formula  functional  remark  ΔH_rxn at 298 K [kJ/mol]  ΔG (298 K, 1 bar) [kJ/mol]  ΔG (500 K, 1 bar) [kJ/mol]  ΔG (700 K, 1 bar) [kJ/mol]
gas-phase reaction Ir(MeCp)(CO)2 + NH3 → Ir(NH2)(CO)2 + MeCpH  ωB97M-V//PBE0-D3(BJ)  not checked against measurements  165.2  157  150  143